ωB97M-V//r²SCAN+rVV10 gives Mo(CO)6 adsorbed on a full inhibitor layer of butyl(dimethylamino)dimethylsilane (bound by SiMe2(nBu)(NMe2) + H* → SiC6H15* + C2H7N; 2.1 per nm²) on amorphous SiO2 with 4.1 OH per nm² (1.45 nm² cell) (remark: not checked against measurements; one patch of a glass that a learned potential made; the slab has a lower form) a molecular adsorption energy (negative if bound) of -0.49 eV.
r²SCAN+rVV10 predicts that MoOCl4 adsorbed on a full inhibitor layer of bis(dimethylamino)dimethylsilane (bound by SiMe2(NMe2)2 → SiC6H17N2* + ½ H2; 2.0 per nm²), less one molecule per cell, on clean Mo(110) surface (simulation cell cross-section 1.54 nm²) (remark: not checked against measurements) has a molecular adsorption energy (negative if bound) of -6.62 eV.
rev-vdW-DF2//r²SCAN+rVV10 predicts that MoOCl4 adsorbed on a full inhibitor layer of acetic acid (bound by AcOH → C2H3O2* + ½ H2; 7.4 per nm²), less one molecule per cell, on clean W(110) surface (simulation cell cross-section 1.48 nm²) (remark: not checked against measurements; the adsorbed precursor is ionized, so this holds only at about one per cell) has a molecular adsorption energy (negative if bound) of -2.07 eV.
r²SCAN+rVV10 predicts that dichlorobis(cyclopentadienyl)hafnium adsorbed on a full inhibitor layer of aniline (bound by aniline → C6H6N* + ½ H2; 5.4 per nm²) on clean Cu(111) surface (simulation cell cross-section 1.48 nm²) (remark: not checked against measurements) has a molecular adsorption energy (negative if bound) of -0.47 eV.